When the lanthanum copper germanide La2CuGe6 (Amm2) (DFT-r2SCAN optimised structure, b_0 < a_0 < c_0) is calculated with r2SCAN + Boltzmann transport with a constant relaxation time (remark: this method missed its lab check on Hall coefficients for a constant mean free path; so anisotropic that a polycrystal's value can lie far from the mean), the low-field ordinary Hall constant at 295 K for a field applied along the a direction (positive if hole-like) is 4.31 ×10⁻¹⁰ m³/C, the low-field Hall coefficient R_0 for H ∥ b at T = 295 K is 11.5 ×10⁻¹⁰ m³/C, the weak-field ordinary Hall constant at 295 K for a c-axis field (positive if hole-like) is 2.92 ×10⁻¹⁰ m³/C and the ordinary R_H at 295 K (low-field limit, directional average, negative if electron-like) is 6.24 ×10⁻¹⁰ m³/C. When intermetallic YRh5 (P6/mmm) (at the r2SCAN equilibrium geometry) is calculated with r2SCAN + SOC + Boltzmann transport with a constant relaxation time (remark: the same calculation in r2SCAN missed its lab check on Hall coefficients for a constant mean free path), the low-field ordinary Hall constant at 295 K for a field applied along the a direction (positive if hole-like) is 0.955 ×10⁻¹⁰ m³/C, the weak-field ordinary Hall constant at 295 K for a c-axis field (positive if hole-like) is 0.958 ×10⁻¹⁰ m³/C and the ordinary R_H at 295 K (low-field limit, directional average, negative if electron-like) is 0.956 ×10⁻¹⁰ m³/C. We ran r2SCAN + Boltzmann transport with a constant relaxation time on the scandium osmium boride Sc2Os5B4 (Pbam) (geometry optimized at the r²SCAN level, axis convention c < a < b) (remark: this method missed its lab check on Hall coefficients for a constant mean free path; so anisotropic that a polycrystal's value can lie far from the mean) and found that its low-field ordinary Hall constant at 295 K for a field applied along the a direction (positive if hole-like) is 5.59 ×10⁻¹⁰ m³/C, its low-field Hall coefficient R_0 for H ∥ b at T = 295 K is -31.7 ×10⁻¹⁰ m³/C, its weak-field ordinary Hall constant at 295 K for a c-axis field (positive if hole-like) is -13.7 ×10⁻¹⁰ m³/C and its ordinary R_H at 295 K (low-field limit, directional average, negative if electron-like) is -13.2 ×10⁻¹⁰ m³/C. When Nb2SnC MAX phase (P63/mmc) (at the r2SCAN equilibrium geometry) is calculated with HSE06 + Boltzmann transport with a constant relaxation time (remark: the same calculation in r2SCAN missed its lab check on Hall coefficients for a constant mean free path; a component's sign depends on the scattering that is assumed), the low-field ordinary Hall constant at 295 K for a field applied along the a direction (positive if hole-like) is -3.54 ×10⁻¹⁰ m³/C, the weak-field ordinary Hall constant at 295 K for a c-axis field (positive if hole-like) is -0.024 ×10⁻¹⁰ m³/C and the ordinary R_H at 295 K (low-field limit, directional average, negative if electron-like) is -2.37 ×10⁻¹⁰ m³/C. When the yttrium germanide Y5Ge3 (P63/mcm) (at the r2SCAN equilibrium geometry) is calculated with PBEsol + Boltzmann transport with a constant mean free path (remark: the same calculation in r2SCAN missed its lab check), the low-field ordinary Hall constant at 295 K for a field applied along the a direction (positive if hole-like) is -9.40 ×10⁻¹⁰ m³/C, the weak-field ordinary Hall constant at 295 K for a c-axis field (positive if hole-like) is -29.4 ×10⁻¹⁰ m³/C and the ordinary R_H at 295 K (low-field limit, directional average, negative if electron-like) is -16.1 ×10⁻¹⁰ m³/C. We ran PBEsol + Boltzmann transport with a constant relaxation time on intermetallic SrGaSn (P63/mmc) (at the r2SCAN equilibrium geometry) (remark: the same calculation in r2SCAN missed its lab check on Hall coefficients for a constant mean free path; so anisotropic that a polycrystal's value can lie far from the mean) and found that its low-field ordinary Hall constant at 295 K for a field applied along the a direction (positive if hole-like) is -4.16 ×10⁻¹⁰ m³/C, its weak-field ordinary Hall constant at 295 K for a c-axis field (positive if hole-like) is -52.9 ×10⁻¹⁰ m³/C and its ordinary R_H at 295 K (low-field limit, directional average, negative if electron-like) is -20.4 ×10⁻¹⁰ m³/C. When the platinum copper boride Pt9Cu3B5 (P-62m) (at the r2SCAN equilibrium geometry) is calculated with LAK + Boltzmann transport with a constant mean free path (remark: the same calculation in r2SCAN missed its lab check; the mean Hall coefficient's sign depends on the scattering that is assumed; so anisotropic that a polycrystal's value can lie far from the mean), the low-field ordinary Hall constant at 295 K for a field applied along the a direction (positive if hole-like) is -6.73 ×10⁻¹⁰ m³/C, the weak-field ordinary Hall constant at 295 K for a c-axis field (positive if hole-like) is 5.79 ×10⁻¹⁰ m³/C and the ordinary R_H at 295 K (low-field limit, directional average, negative if electron-like) is -2.56 ×10⁻¹⁰ m³/C. We ran r2SCAN + SOC + Boltzmann transport with a constant relaxation time on La3Cu4P4O2 (I4/mmm) (r2SCAN structure) (remark: the same calculation in r2SCAN missed its lab check on Hall coefficients for a constant mean free path; a component's sign depends on the scattering that is assumed; may not be converged; so anisotropic that a polycrystal's value can lie far from the mean) and found that its low-field ordinary Hall constant at 295 K for a field applied along the a direction (positive if hole-like) is 5.98 ×10⁻¹⁰ m³/C, its weak-field ordinary Hall constant at 295 K for a c-axis field (positive if hole-like) is -1.99 ×10⁻¹⁰ m³/C and its ordinary R_H at 295 K (low-field limit, directional average, negative if electron-like) is 3.32 ×10⁻¹⁰ m³/C.